Q: What does LDA give for tetragonal Hf0.5Zr0.5O2:Ti (P42/nmc, Ti at 9.38% of cations) (zero external stress, random alloy modelled by one Zr15Hf14Ti3O64 SQS) (remark: not checked against measurements)?
A: The average high-frequency dielectric constant ε_∞ is 5.51.

Task: estimate the HSE06 result for tetragonal P42/nmc ZrO2 with Nb substituting 6.25% of the cation sites and N substituting 3.12% of the anion sites (zero external stress, random alloy modelled by one Zr30Nb2O62N2 SQS) (remark: not checked against measurements).
Answer: average high-frequency dielectric constant ε_∞ 4.87

Task: estimate the r2SCAN result for tetragonal (P42/nmc) Hf0.5Zr0.5O2 (clamped to the polar phase's (101) plane at -2% biaxial strain, in its own lowest orientation, one quasi-random Hf16Zr16O64 cell) (remark: not checked against measurements).
Answer: average high-frequency dielectric constant ε_∞ 4.90

Task: estimate the r2SCAN result for Hf0.5Zr0.5O2:Al,Ga (P21/c monoclinic), Al on 6.25% and Ga on 6.25% of cation sites, compensating vacancies on 3.12% of O sites (zero external stress, random alloy modelled by one Hf14Zr14Al2Ga2O62 SQS) (remark: not checked against measurements).
Answer: average high-frequency dielectric constant ε_∞ 4.53

Q: What does r2SCAN give for t-phase ZrO2 (P42/nmc) with 3.12% Be (cation-site basis) and 1.56% compensating O vacancies (O-site basis) (epitaxial constraint: polar phase (111), biaxial strain +2%, orientation of lowest energy for this phase, 1 SQS, Zr31BeO63) (remark: not checked against measurements; the tetragonal cell is distorted, and is tetragonal only on average)?
A: The average high-frequency dielectric constant ε_∞ is 4.93.

Task: estimate the r2SCAN+rVV10 result for polar orthorhombic (Pca21) HfO2 with Zn on 9.38% of the cation sites and compensating vacancies on 4.69% of the O sites (zero external stress, random alloy modelled by one Hf29Zn3O61 SQS) (remark: not checked against measurements).
Answer: average high-frequency dielectric constant ε_∞ 4.64

Q: What does r2SCAN+rVV10 give for tetragonal HfO2 in P42/nmc with non-compensating O vacancies at 3.12% of the O sites (pseudomorphic to the polar phase's (001) plane biaxially strained by 0%, adopting its own minimum-energy orientation, Hf32O62 cell) (remark: not checked against measurements)?
A: The average high-frequency dielectric constant ε_∞ is 5.07.

Task: estimate the LDA result for t-phase HfO2 (P42/nmc) with 12.5% Yb (cation-site basis) and 3.12% compensating O vacancies (O-site basis) (zero external stress, random alloy modelled by one Hf28Yb4O62 SQS) (remark: not checked against measurements; the tetragonal cell is distorted, and is tetragonal only on average; the cell is held, and may deform if free; nearer to cubic than to tetragonal).
Answer: average high-frequency dielectric constant ε_∞ 5.07

Task: estimate the r2SCAN result for tetragonal (P42/nmc) ZrO2 with Sn on 6.25% of the cation sites and uncompensated vacancies on 1.56% of the O sites (stress-free, one quasi-random Zr30Sn2O63 cell) (remark: not checked against measurements).
Answer: average high-frequency dielectric constant ε_∞ 5.12

Q: What does r2SCAN give for polar orthorhombic (Pca21) Hf0.5Zr0.5O2 with Nd on 18.8% of the cation sites and compensating vacancies on 4.69% of the O sites (zero external stress, random alloy modelled by one Hf13Zr13Nd6O61 SQS) (remark: not checked against measurements; the polar phase is strongly distorted)?
A: The average high-frequency dielectric constant ε_∞ is 4.72.

Task: estimate the r2SCAN result for polar orthorhombic (Pca21) Hf0.5Zr0.5O2 with La on 6.25% of the cation sites, Ge on 3.12% of the cation sites and compensating vacancies on 1.56% of the O sites (stress-free, one quasi-random Zr15Hf14La2GeO63 cell) (remark: not checked against measurements).
Answer: average high-frequency dielectric constant ε_∞ 4.79

Q: What does r2SCAN+rVV10 give for Sc,Ta-codoped polar orthorhombic ZrO2 (Pca2₁) with 12.5% Sc and 12.5% Ta on the cation sites (zero external stress, random alloy modelled by one Zr24Sc4Ta4O64 SQS) (remark: not checked against measurements)?
A: The average high-frequency dielectric constant ε_∞ is 5.11.

Q: What does r2SCAN give for tetragonal HfO2 (P42/nmc) whose cation sites are 12.5% La and 6.25% Ce and whose O sites are 3.12% vacant for charge compensation (zero external stress, random alloy modelled by one Hf26La4Ce2O62 SQS) (remark: not checked against measurements; the tetragonal cell is distorted, and is tetragonal only on average; the cell is held, and may deform if free)?
A: The average high-frequency dielectric constant ε_∞ is 4.79.

Q: What does PBEsol give for Er-doped m-Hf0.5Zr0.5O2 (P21/c), 6.25 cat% Er, with 1.56% compensating O vacancies (zero external stress, random alloy modelled by one Hf15Zr15Er2O63 SQS) (remark: not checked against measurements)?
A: The average high-frequency dielectric constant ε_∞ is 5.03.

Task: estimate the LDA result for yttrium- and cerium-doped Pca2_1 Hf0.5Zr0.5O2 with the two dopants on 6.25% and 3.12% of the cation sites respectively and 1.56% of the O sites vacant for charge compensation (zero external stress, random alloy modelled by one Zr15Hf14Y2CeO63 SQS) (remark: not checked against measurements).
Answer: average high-frequency dielectric constant ε_∞ 5.34

Task: estimate the r2SCAN+rVV10 result for tetragonal (P42/nmc) ZrO2 with Ge on 6.25% of the cation sites and uncompensated vacancies on 3.12% of the O sites (stress-free, one quasi-random Zr30Ge2O62 cell) (remark: not checked against measurements).
Answer: average high-frequency dielectric constant ε_∞ 5.20

Task: estimate the PBEsol result for ZrO2:Y,Ti (P21/c monoclinic), Y on 6.25% and Ti on 3.12% of cation sites, compensating vacancies on 1.56% of O sites (zero external stress, random alloy modelled by one Zr29Y2TiO63 SQS) (remark: not checked against measurements).
Answer: average high-frequency dielectric constant ε_∞ 5.24

Task: estimate the r2SCAN+rVV10 result for polar orthorhombic (Pca21) ZrO2 with Gd on 3.12% of the cation sites and Nb on 3.12% of the cation sites (stress-free, one quasi-random Zr30GdNbO64 cell) (remark: not checked against measurements).
Answer: average high-frequency dielectric constant ε_∞ 5.09

Task: estimate the PBEsol result for ZrO2:Gd,Ga (P21/c monoclinic), Gd on 3.12% and Ga on 3.12% of cation sites, compensating vacancies on 1.56% of O sites (zero external stress, random alloy modelled by one Zr30GdGaO63 SQS) (remark: not checked against measurements).
Answer: average high-frequency dielectric constant ε_∞ 5.22

Task: estimate the r2SCAN result for ZrO2:Gd,Ge (P21/c monoclinic), Gd on 6.25% and Ge on 3.12% of cation sites, compensating vacancies on 1.56% of O sites (zero external stress, random alloy modelled by one Zr29Gd2GeO63 SQS) (remark: not checked against measurements).
Answer: average high-frequency dielectric constant ε_∞ 4.74

Task: estimate the r2SCAN+rVV10 result for Sb-doped m-ZrO2 (P21/c), 6.25 cat% Sb, with 1.56% compensating O vacancies (zero external stress, random alloy modelled by one Zr30Sb2O63 SQS) (remark: not checked against measurements).
Answer: average high-frequency dielectric constant ε_∞ 5.02

Task: estimate the r2SCAN result for tetragonal P42/nmc HfO2 with Sc substituting 3.12% of the cation sites and H substituting 1.56% of the anion sites (zero external stress, random alloy modelled by one Hf31ScO63H SQS) (remark: not checked against measurements).
Answer: average high-frequency dielectric constant ε_∞ 4.74

Q: What does HSE06 give for polar orthorhombic (Pca21) Hf0.5Zr0.5O2 with C on 3.12% of the cation sites (zero external stress, random alloy modelled by one Zr16Hf15CO64 SQS) (remark: not checked against measurements)?
A: The average high-frequency dielectric constant ε_∞ is 4.48.

Q: What does r2SCAN+rVV10 give for In,Ta-codoped polar orthorhombic ZrO2 (Pca2₁) with 12.5% In and 12.5% Ta on the cation sites (zero external stress, random alloy modelled by one Zr24In4Ta4O64 SQS) (remark: not checked against measurements)?
A: The average high-frequency dielectric constant ε_∞ is 5.07.

Q: What does r2SCAN give for tetragonal ZrO2 (P42/nmc) whose cation sites are 12.5% Gd and 6.25% Ti and whose O sites are 3.12% vacant for charge compensation (zero external stress, random alloy modelled by one Zr26Gd4Ti2O62 SQS) (remark: not checked against measurements; the tetragonal cell is distorted, and is tetragonal only on average; the cell is held, and may deform if free)?
A: The average high-frequency dielectric constant ε_∞ is 5.02.

Q: What does r2SCAN give for Y,Nb-codoped polar orthorhombic ZrO2 (Pca2₁) with 12.5% Y and 12.5% Nb on the cation sites (zero external stress, random alloy modelled by one Zr24Y4Nb4O64 SQS) (remark: not checked against measurements)?
A: The average high-frequency dielectric constant ε_∞ is 5.08.

Task: estimate the LDA result for Si-substituted polar orthorhombic HfO2 (6.25% of cation sites) with plane-by-plane dopant filling of adjacent cation planes normal to the Pca2_1 c axis (fully relaxed Hf30Si2O64 supercell) (remark: not checked against measurements).
Answer: average high-frequency dielectric constant ε_∞ 5.03

Q: What does r2SCAN+rVV10 give for polar orthorhombic (Pca21) HfO2 with In on 12.5% of the cation sites and compensating vacancies on 3.12% of the O sites (zero external stress, random alloy modelled by one Hf28In4O62 SQS) (remark: not checked against measurements)?
A: The average high-frequency dielectric constant ε_∞ is 4.65.

Task: estimate the LDA result for t-phase Hf0.5Zr0.5O2 (P42/nmc) with 6.25% Ba (cation-site basis) and 3.12% compensating O vacancies (O-site basis) (epitaxial constraint: polar phase (001), biaxial strain +2%, orientation of lowest energy for this phase, 1 SQS, Hf15Zr15Ba2O62) (remark: not checked against measurements; the tetragonal cell is distorted, and is tetragonal only on average).
Answer: average high-frequency dielectric constant ε_∞ 5.21

Q: What does HSE06 give for t-phase HfO2 (P42/nmc) with 18.8% Y (cation-site basis) and 4.69% compensating O vacancies (O-site basis) (zero external stress, random alloy modelled by one Hf26Y6O61 SQS) (remark: not checked against measurements; the tetragonal cell is distorted, and is tetragonal only on average; nearer to cubic than to tetragonal)?
A: The average high-frequency dielectric constant ε_∞ is 4.28.

Q: What does LDA give for polar orthorhombic (Pca21) HfO2 with Ti on 25% of the cation sites (zero external stress, random alloy modelled by one Hf24Ti8O64 SQS) (remark: not checked against measurements)?
A: The average high-frequency dielectric constant ε_∞ is 5.83.

Q: What does LDA give for tetragonal ZrO2:Ti (P42/nmc, Ti at 12.5% of cations) (epitaxial constraint: polar phase (111), biaxial strain 0%, orientation of lowest energy for this phase, 1 SQS, Zr28Ti4O64) (remark: not checked against measurements)?
A: The average high-frequency dielectric constant ε_∞ is 5.73.